| crystal | case | functional | remark | electric quadrupole coupling constant C_Q of the O-17 nucleus [MHz] | EFG asymmetry parameter η |
|---|---|---|---|---|---|
| a-InGaZnO4 | O atom (bonded to 3 In and 1 Zn; 2.58 Å from the defect) at an O vacancy holding one H (charge +1; as H on metal; the missing O was bonded to 2 In and 2 Zn; nearest metals In at 2.0 Å, Zn at 2.2 Å, Zn at 2.2 Å, In at 2.6 Å and Zn at 3.2 Å) | r2SCAN | such values missed their lab check; a learned potential made the glass; the sign means little, as η is near 1 | 2.51 | 0.97 |